Crystal  Space group  System  Functional  Result
CaTh3As4  Pm-3m  (100) surface  the study of adsorption in HSE06 (starting from r2SCAN's structures)  adsorption energy of H by HSE06 0.25 eV; adsorption energy of N by HSE06 -0.16 eV; adsorption energy of H less that of N by HSE06 0.413 eV
CaF2  Pnma  interstitial Co  the study of a defect (r2SCAN, against HSE06's band edges)  defect's formation energy in mid-gap, under the growth that favours it 4.46 eV; interstitial's formation energy in mid-gap, from its element 4.46 eV